Crystal & Space group & System & Theory & Result \\
\hline
GaBAs$_{2}$ & Cm & - & PET-OMAD-S (machine-learned potential) & cell volume per atom 18 Å³/atom \\
OsO$_{4}$ & I$\bar{4}$2m & P = 4 GPa & HSE06+D3 & calculated energy band gap 4.3 eV \\
NbIr$_{2}$Ni & Cmcm & - & PBEsol & cell volume per atom 14 Å³/atom \\
Ni7AuIn4 & P-6m2 & - & PBEsol & enthalpy of formation 0.0 eV per atom \\